Calculated properties

crystal; symmetry; case; functional; mean nearest-neighbor separation [Å]; film thickness measured between the outermost atomic centers [Å]; minimum nearest-neighbour distance [Å]
tetragonal Pd8Rh(110) surface; I4/mmm; 11.6 Å thin film; r2SCAN; 2.722; 9.644; 2.706